Computed values

formula & space group & case & functional & remark & E_surf [J/m²] \\
\hline
Ca₉Mo₂O₉ & I4/mmm, No. 139 & (001)-oriented surface & DFT-r2SCAN & may be polar & 0.75 \\
CaCd₂Si₂I₆F₈ & P3̄, No. 147 & (101̄1)-oriented surface & DFT-r2SCAN & - & 0.06 \\